Simulation summary

Compound  Space group  Case  Functional  Net moment [μB per atom]
MnFe6Pt  Cmmm  at 3 GPa  PW91  2.21
Sr2TiRuO6  P4/mmm  at 1.5 GPa  hybrid DFT (HSE06)  0.20